Simulation summary

1. Zn_5 cluster on the clean GaN(10-10) surface, most stable configuration found, no reaction with the surface: PBEsol (remark: the same calculation in r2SCAN+rVV10 missed its lab check) binding energy per atom against isolated adatoms (positive if bound) 0.28 eV, energy to detach one atom as an isolated adatom 0.73 eV, energy per atom relative to the bulk metal 0.28 eV, binding energy per atom against free atoms (positive if bound) 1.30 eV, energy to split into adsorbed clusters of 3 and 2 atoms 1.18 eV
2. gaseous SnMe3(CF3), name: trimethyl(trifluoromethyl)tin: binary-encounter-Bethe (BEB) theory on G0W0 levels//ωB97X-D3(BJ) (remark: not checked against measurements) electron energy at the peak of the ionization cross section 82 eV
3. OSG (SiCOH) with one methyl group per Si atom (modeled as Si22C22O33H66), reaction Si-O + H2S → Si-SH + H-O of one molecule with one Si-O bond, at one 1.65 Å bond picked for a low product, with the attacked Si bonded to 3 O and 1 C, and the leaving O to 2 Si at an angle of 128° to the bond, at the transition state: r2SCAN+rVV10 (remark: the glass is a bond-switching model) distance from the attacked Si to the leaving O 2.12 Å, distance from the attacked Si to the molecule's S 2.40 Å, distance from the molecule's S to the transferred H 1.95 Å, distance from the leaving O to the transferred H 1.01 Å
4. β-Si3N4(0001) with 6.0 NH2 and 6.0 NH per nm², reaction N-H* + Ni(acac)2 → N-Ni(acac)* + Hacac (first ligand exchange), 1.50 nm² cell: r2SCAN+rVV10 zero-point correction to the activation barrier (from the adsorbed state) -0.05 eV, zero-point correction to the transition-state energy (relative to the separated reactants) -0.04 eV, zero-point correction to the adsorption energy before reaction 0.00 eV, zero-point correction to the reaction energy (from the separated reactants to the separated products) -0.05 eV
5. amorphous ternary oxide containing indium and gallium in a mole ratio of 2 to 1, O atom (bonded to 4 In; to 4 In and 1 Ga without the defect; 3.20 Å from the defect) at an O vacancy (charge +2; the missing O was bonded to 1 In and 2 Ga; nearest metals Ga at 2.6 Å, In at 2.7 Å, In at 2.9 Å, Ga at 2.9 Å and Ga at 3.5 Å): r2SCAN (remark: not checked against measurements; a learned potential made the glass; includes a lasting rearrangement of the glass; without the cell's charged background, about 0.2 eV higher per unit of positive charge; with the core hole its sign may differ) initial-state O 1s binding-energy shift (relative to its element's mean in the defect-free film) -0.62 eV, initial-state O 1s binding-energy shift (relative to the same atom without the defect) -0.19 eV
6. bilayer of MoSiGeN4 (N-Si-N-Mo-N-Ge-N from the bottom) on WSi2N4 in AbBcBbA BaAcAaB stacking, anion positions in capital letters, lowest plane first, strained to remove the lattice mismatch: LDA (remark: not checked against measurements) interlayer spacing between the facing atomic planes 2.828 Å, electrostatic potential step (vacuum above minus below) -563.6 mV, interlayer shear mode of rigid layers 23.4 cm-1, interlayer breathing mode of rigid layers 28.3 cm-1
7. the reaction RuCl2(CO)3* → RuCl(CO)3* + Cl* on Ru(0001) precovered with 7.9 NH per nm², 1.02 nm² cell: optB88-vdW//rev-vdW-DF2 (remark: the same calculation in rev-vdW-DF2 missed its lab check on clean surfaces' barriers; the layer rearranges into a higher form than its reference, and a lower one may exist; the barrier may be too high, as the path starts above the reactants' lowest state) activation barrier from the adsorbed reactant 0.66 eV
8. indium gallium zinc oxide (InGaZnO4) in P2/m, No. 10, W–Zn defect pair (W_{In}–Zn_{Ga}), Ga and Zn ordered in rows, charge +1, spin 1/2, on the In site with 6 O at a mean 2.19 Å, about C1 symmetry, nucleus: In with 6 O at 2.14 to 2.31 Å, 3.34 Å from the atom with the most spin, mean of 2 alike: r2SCAN on HSE06 geometries (remark: the isotropic part lacks core polarization) isotropic ¹¹⁵In hyperfine coupling a 441 MHz, axial ¹¹⁵In hyperfine coupling b (A∥ = a + 2b) 4.80 MHz
9. rhombohedral LaAlO3 in R-3c, vacancy of La, net spin 3 μB at charge 0 and 2 μB at charge -1: HSE06 (remark: the spin is unsure; such energies were too low in their lab check) vertical emission energy if radiative (electron capture at charge 0) 3.74 eV, vertical photoionization energy (hole release from charge 0) 1.72 eV
10. O-substituted two-Si-backed N dangling bond in the interface region of Si3N4 on polar Al0.25Ga0.75N surfaces, Si3N4/Al0.25Ga0.75N interface #2 (N-polar, (000-1)), 1.8 Å on the amorphous Si3N4 side: HISS (remark: one site in one model; one charge is only metastable; a nearby site is lower; a lower state of another sort isn't counted; the same calculation in HSE06 missed its lab check) transition level above valence band of Al0.25Ga0.75N (0/-1) 5.59 eV
11. cobalt disilicide (CoSi2) in Fm-3m, No. 225, Y replacing Co (Y_{Co}): r2SCAN Bader charge of Y 1.39 e, magnetic moment of Y 0 μB, relaxation volume 22.7 Å³, shortest Y-Si distance 2.59 Å, shortest Y-Co distance 3.12 Å
12. clean tungsten (110) surface, ordered monolayer of the thiol C6H6S (R-SH → RS* + ½ H2, R = phenyl), 4.04 molecules per square nanometre, with 2 in the computational cell: rev-vdW-DF2 (remark: this kind of calculation missed its lab check; such tilts were far too large; a ring has leant over, and binds through its carbons) mean tilt of the tails from the surface normal 38.5 degrees